DFT results

Q: What does DFT-PBEsol give for YRu2RhB2 (space group Cmmm)?
A: The volume is 12.8 Å³ per atom.

Q: What does optPBE-vdW give for Na2ScInBr6 (space group R3) (remark: without LO-TO splitting)?
A: The highest zone-center phonon frequency is 224 cm⁻¹.